Computed values

A (110)-oriented surface of Cu7Ge in Fm-3m, No. 225 was studied in r2SCAN, where its work function equals 4.43 eV.

Within r2SCAN, a (20-21)-oriented surface of GaFe4Mn in P-3m1, No. 164 is found to have a work function of 3.88 eV.

Within r2SCAN, the (110) surface of ScTcGa in Imma is found to have a work function of 3.75 eV.

A (101)-oriented surface of TiPrN2 in Pmmn, No. 59 was studied in r2SCAN, where its work function equals 2.82 eV.

Within r2SCAN, a (110)-oriented surface of SnCo3B in Pm-3m, No. 221 is found to have a work function of 4.24 eV.

Within r2SCAN, a (111)-oriented surface of ordered FeGa0.2Al0.8 in P4/mmm, No. 123 is found to have a work function of 4.51 eV.

Within r2SCAN, the (111) surface of Ca3LaH8 in Pm-3m is found to have a work function of 2.78 eV.

Within r2SCAN, a (110)-oriented surface of Au3BaSb in Cmcm, No. 63 is found to have a work function of 3.92 eV.

Within r2SCAN, a (01-14)-oriented surface of Ti9O2N4 in P-3c1, No. 165 is found to have a work function of 3.04 eV.

Within r²SCAN+rVV10, a (010)-oriented surface of Ta3SiTe6 in Pnma, No. 62 is found to have a work function of 4.81 eV.

Within r2SCAN, a (100)-oriented surface of InSc in P4/mmm, No. 123 is found to have a work function of 4.05 eV.

Within r2SCAN, the (11-2) surface of FeCo4Ga in C2/m is found to have a work function of 4.73 eV.

Within r2SCAN, a (211)-oriented surface of CdAu2La2 in P4/mbm, No. 127 is found to have a work function of 3.04 eV.

The (301) surface of Co8Zn in I4/mmm was studied in r2SCAN, where its work function equals 4.98 eV.

Within r2SCAN, a (110)-oriented surface of Cd4BaGe3 in P4/mmm, No. 123 is found to have a work function of 3.50 eV.

The (211) surface of Rh2MnPb in Fm-3m was studied in r2SCAN, where its work function equals 4.18 eV.

Within r2SCAN, a (110)-oriented surface of B2 AlTi in Pm-3m, No. 221 is found to have a work function of 4.54 eV.

A (111)-oriented surface of tetragonal Fe2B in I4/mcm, No. 140 was studied in r2SCAN, where its work function equals 4.31 eV. Experimentally, Fe2B (I4/mcm) has a work function of 3.3 eV.

The (221) surface of Ni3Cu in Pm-3m was studied in r2SCAN, where its work function equals 4.66 eV.

A (100)-oriented surface of GaNiLa2 in P2_1/m, No. 11 (no spin) was studied in r²SCAN+rVV10, where its work function equals 2.86 eV.

A (10-1)-oriented surface of GaHf2Si in P2_1/m, No. 11 was studied in r2SCAN, where its work function equals 4.71 eV.

The (01-15) surface of Zr2IrAl3 in R-3m was studied in r2SCAN, where its work function equals 3.98 eV.

Within r2SCAN, a (105)-oriented surface of Rh3Cr2 in I4/mmm, No. 139 is found to have a work function of 4.57 eV.

The (112) surface of SrCaPb6 in P4/mmm was studied in r2SCAN, where its work function equals 3.46 eV.